Relaxed structures from a DFT study of Ni(CO)4 adsorbed on Ni/Si-terminated NiSi(111) precovered with 3.5 CH3 per nm²

They can include metastable forms and reference structures, such as a clean host or a free molecule. Learned potentials proposed many of the starting structures, and made any amorphous part.

A slab (C8H12Ni43O4Si48), relaxed in rev-vdW-DF2 with the first 51 atoms held:
115
Lattice="12.2077 0 0 -3.6401 9.4845 0 0 0 27.5" pbc="T T F"
Si 10.925 0.632 6
Si 5.643 3.794 6
Si 0.36 6.955 6
Ni 10.224 2.833 6.214
Ni 4.942 5.995 6.214
Ni -0.341 9.156 6.214
Si 5.426 0.475 6.349
Si 0.144 3.637 6.349
Si 7.069 6.798 6.349
Si 1.746 1.488 6.425
Si 8.671 4.65 6.425
Si 3.389 7.811 6.425
Ni 3.874 2.291 6.56
Ni -1.409 5.453 6.56
Ni 5.516 8.614 6.56
Si 8.455 1.331 6.774
Si 3.172 4.492 6.774
Si -2.11 7.654 6.774
Ni 6.365 2.25 7.511
Ni 1.083 5.412 7.511
Ni 8.008 8.573 7.511
Ni -0.119 1.743 7.78
Ni 6.806 4.905 7.78
Ni 1.523 8.066 7.78
Si 9.998 2.662 8.517
Si 4.716 5.824 8.517
Si -0.567 8.985 8.517
Ni 2.372 1.702 8.731
Ni 9.297 4.863 8.731
Ni 4.015 8.025 8.731
Si 6.102 0.357 8.942
Si 4.499 2.505 8.866
Si 0.82 3.518 8.942
Si -0.783 5.667 8.866
Si 7.745 6.68 8.942
Si 6.142 8.828 8.866
Ni 8.229 1.16 9.077
Ni 2.947 4.321 9.077
Ni -2.336 7.483 9.077
Si 0.603 0.2 9.291
Si 7.528 3.361 9.291
Si 2.246 6.522 9.291
Ni 10.721 1.119 10.028
Ni 5.438 4.28 10.028
Ni 0.156 7.441 10.028
Ni 4.236 0.612 10.296
Ni -1.046 3.773 10.296
Ni 5.879 6.934 10.296
Si 2.147 1.531 11.033
Si 9.072 4.692 11.033
Si 3.789 7.854 11.033
Ni 6.711 0.573 11.248
Ni 8.356 6.892 11.245
Ni 1.413 3.733 11.276
Si 8.862 1.358 11.426
Si 3.572 4.513 11.428
Si -0.132 5.552 11.44
Si -1.704 7.681 11.446
Si 5.162 2.387 11.465
Si 6.81 8.704 11.472
Ni -3.252 9.478 11.542
Ni 7.311 3.175 11.576
Ni 2.029 6.334 11.574
Si -0.331 2.209 11.77
Si 6.611 5.384 11.758
Si 1.332 8.548 11.756
Ni 9.755 3.153 12.613
Ni 4.498 6.302 12.596
Ni -0.824 9.417 12.717
Ni 3.265 2.606 12.836
Ni -2.001 5.813 12.842
Ni 4.918 8.931 12.836
Si 6.516 0.272 13.643
Ni 0.476 5.65 13.626
Si 8.164 6.591 13.63
Ni 5.737 2.506 13.661
Si 1.212 3.409 13.657
Ni 7.396 8.848 13.678
Si 0.89 0.272 13.832
Ni -0.59 1.922 13.946
Si 7.85 3.232 13.936
Ni 6.418 5.005 13.917
Si 2.584 6.356 13.94
Ni 1.172 8.151 13.909
Si 9.466 1.195 13.997
Si 4.226 4.359 13.99
Si -1.007 7.43 14.195
Si 4.157 0.961 14.318
Si -1.172 4.194 14.308
Si 5.81 7.277 14.295
C -1.552 7.564 16.032
C 3.774 1.178 16.168
C -1.588 4.16 16.163
H -2.545 7.123 16.195
C 5.419 7.314 16.15
H 2.716 1.46 16.295
H 9.738 4.783 16.377
H 4.647 6.576 16.416
H 5.061 8.319 16.416
H -1.585 8.607 16.373
H 10.406 3.13 16.483
H 4.4 1.993 16.563
H -0.815 7.023 16.647
H 3.974 0.267 16.747
H -0.735 4.535 16.747
H 6.328 7.096 16.73
O 7.052 3.919 17.537
O 2.453 8.59 17.75
O 10.703 0.657 17.904
C 7.383 2.888 17.916
C 9.611 0.907 18.147
C 3.153 9.446 18.055
Ni 7.897 1.29 18.602
C 7.809 1.403 20.406
O 7.758 1.474 21.549

A slab (C8H12Ni43O4Si48), relaxed in rev-vdW-DF2 with the first 51 atoms held:
115
Lattice="12.2077 0 0 -3.6401 9.4845 0 0 0 30" pbc="T T F"
Si 10.925 0.632 6
Si 5.643 3.794 6
Si 0.36 6.955 6
Ni 10.224 2.833 6.214
Ni 4.942 5.995 6.214
Ni -0.341 9.156 6.214
Si 5.426 0.475 6.349
Si 0.144 3.637 6.349
Si 7.069 6.798 6.349
Si 1.746 1.488 6.425
Si 8.671 4.65 6.425
Si 3.389 7.811 6.425
Ni 3.874 2.291 6.56
Ni -1.409 5.453 6.56
Ni 5.516 8.614 6.56
Si 8.455 1.331 6.774
Si 3.172 4.492 6.774
Si -2.11 7.654 6.774
Ni 6.365 2.25 7.511
Ni 1.083 5.412 7.511
Ni 8.008 8.573 7.511
Ni -0.119 1.743 7.78
Ni 6.806 4.905 7.78
Ni 1.523 8.066 7.78
Si 9.998 2.662 8.517
Si 4.716 5.824 8.517
Si -0.567 8.985 8.517
Ni 2.372 1.702 8.731
Ni 9.297 4.863 8.731
Ni 4.015 8.025 8.731
Si 6.102 0.357 8.942
Si 4.499 2.505 8.866
Si 0.82 3.518 8.942
Si -0.783 5.667 8.866
Si 7.745 6.68 8.942
Si 6.142 8.828 8.866
Ni 8.229 1.16 9.077
Ni 2.947 4.321 9.077
Ni -2.336 7.483 9.077
Si 0.603 0.2 9.291
Si 7.528 3.361 9.291
Si 2.246 6.522 9.291
Ni 10.721 1.119 10.028
Ni 5.438 4.28 10.028
Ni 0.156 7.441 10.028
Ni 4.236 0.612 10.296
Ni -1.046 3.773 10.296
Ni 5.879 6.934 10.296
Si 2.147 1.531 11.033
Si 9.072 4.692 11.033
Si 3.789 7.854 11.033
Ni 6.71 0.573 11.244
Ni 8.355 6.892 11.249
Ni 1.412 3.73 11.279
Si 8.86 1.362 11.424
Si 3.571 4.513 11.432
Si -0.134 5.553 11.444
Si -1.704 7.682 11.445
Si 5.161 2.387 11.47
Si 6.81 8.706 11.47
Ni -3.253 9.481 11.546
Ni 7.31 3.178 11.577
Ni 2.028 6.335 11.576
Si -0.336 2.21 11.771
Si 6.606 5.384 11.765
Si 1.331 8.547 11.755
Ni 9.747 3.154 12.622
Ni 4.496 6.303 12.6
Ni -0.823 9.416 12.719
Ni 3.263 2.604 12.845
Ni -2.003 5.814 12.847
Ni 4.918 8.93 12.829
Si 6.523 0.277 13.638
Ni 0.472 5.642 13.629
Si 8.157 6.592 13.634
Ni 5.739 2.513 13.665
Si 1.207 3.405 13.661
Ni 7.396 8.848 13.676
Si 0.891 0.267 13.838
Ni -0.592 1.917 13.945
Si 7.847 3.248 13.942
Ni 6.411 5.017 13.929
Si 2.58 6.345 13.942
Ni 1.18 8.148 13.907
Si 9.464 1.19 13.988
Si 4.224 4.364 13.995
Si -1.003 7.433 14.194
Si 4.166 0.955 14.321
Si -1.178 4.189 14.317
Si 5.795 7.294 14.308
C -1.543 7.559 16.033
C 3.837 1.149 16.183
C 10.614 4.138 16.172
H -2.577 7.211 16.178
C 5.388 7.371 16.161
H 2.765 1.32 16.367
H 9.759 4.793 16.399
H 4.517 6.741 16.402
H 5.168 8.412 16.448
H -1.468 8.588 16.406
H 4.395 2.026 16.543
H 10.357 3.113 16.48
H -0.866 6.926 16.628
H 6.247 7.013 16.748
H 4.164 0.27 16.757
H -0.724 4.468 16.76
O 8.222 5.959 18.581
C 8.421 6.805 19.329
O 2.523 0.173 19.501
C -2.03 9.082 19.891
O 10.02 0.478 20.486
Ni 8.73 8.167 20.483
C 7.291 9.268 20.495
C 9.024 7.529 22.151
O 9.216 7.123 23.206
